Simulation summary

(010)-oriented orthorhombic PdGe surface, 8.9 Å thick film by PBEsol => mean distance to the nearest neighbour 2.455 Å, distance between the film's outermost nuclei 7.037 Å, shortest distance between two atoms 2.426 Å
(11-20)-oriented Sn2CGe surface (P3m1), 3.9 Å thick film by PBE => mean distance to the nearest neighbour 2.221 Å, distance between the film's outermost nuclei 3.305 Å, shortest distance between two atoms 2.071 Å
(001)-oriented Ga2Al2GeO8 surface (C2/m), 7.6 Å thick film by PBEsol => mean distance to the nearest neighbour 1.819 Å, distance between the film's outermost nuclei 6.912 Å, shortest distance between two atoms 1.746 Å
Ni-Fe compound NiFe (P-6m2), (11-20) surface plane, 7.4 Å thick film by PBEsol => mean distance to the nearest neighbour 2.413 Å, distance between the film's outermost nuclei 6.122 Å, shortest distance between two atoms 2.403 Å
HfC (hafnium carbide), (001) thin film, thickness of about 12 Å, with substitution of the outermost Hf by Zr by PBEsol => mean distance to the nearest neighbour 2.272 Å, height between the outermost atoms 9.266 Å, distance from a replaced site to the nearest atom of the rest of the film 2.235 Å
CuSnO2 (copper tin oxide) (P4mm), isolated sheet, thickness of 2 layers by PBE+D3(BJ) => mean distance to the nearest neighbour 2.027 Å, height between the outermost atoms 5.876 Å, mean spacing of the layers 4.329 Å
(11-20)-oriented GaAlB2N4 surface (P3m1), 5.8 Å thick film by PBE => mean distance to the nearest neighbour 1.556 Å, distance between the film's outermost nuclei 4.831 Å, shortest distance between two atoms 1.446 Å
Ni-Cu compound Ni2Cu3, (001) thin film, ~12 Å thick ({110} of the parent cubic lattice), outermost Cu replaced by Rh by PBEsol => mean distance to the nearest neighbour 2.469 Å, height between the outermost atoms 11.21 Å, distance from a replaced site to the nearest atom of the rest of the film 2.481 Å
Ca-Bi compound CaBi2 (Cmcm), (001) surface plane, 9.1 Å thick film by r2SCAN => mean distance to the nearest neighbour 3.125 Å, distance between the film's outermost nuclei 6.936 Å, shortest distance between two atoms 3.013 Å
AuAlTe2 (gold aluminum telluride) (R3m), (11-20) surface plane, 8.9 Å thick film by PBEsol => mean distance to the nearest neighbour 2.602 Å, distance between the film's outermost nuclei 8.179 Å, shortest distance between two atoms 2.571 Å
(11-20)-oriented InAlPAs surface (P3m1), 10.3 Å thick film by PBE => mean distance to the nearest neighbour 2.456 Å, distance between the film's outermost nuclei 9.134 Å, shortest distance between two atoms 2.322 Å
(001)-oriented Ti surface (Fm-3m), 16.2 Å thick film by PBEsol => mean distance to the nearest neighbour 2.807 Å, distance between the film's outermost nuclei 13.98 Å, shortest distance between two atoms 2.752 Å
(010)-oriented Ge3SSeTe surface (Cm), 8.0 Å thick film by PBE => mean distance to the nearest neighbour 2.553 Å, distance between the film's outermost nuclei 6.677 Å, shortest distance between two atoms 2.342 Å
WAlBi (I4mm), (100) surface, 3.5 Å film by PBE => mean distance to the nearest neighbour 2.789 Å, distance between the film's outermost nuclei 2.904 Å, shortest distance between two atoms 2.740 Å
1T-TiSe2, isolated sheet, thickness of 3 layers by r2SCAN+D3(BJ) => mean distance to the nearest neighbour 2.547 Å, height between the outermost atoms 15.17 Å, mean spacing of the layers 6.060 Å
W-Co compound WCo (P-6m2), (11-20) surface plane, 6.7 Å thick film by PBEsol => mean distance to the nearest neighbour 2.468 Å, distance between the film's outermost nuclei 5.253 Å, shortest distance between two atoms 2.422 Å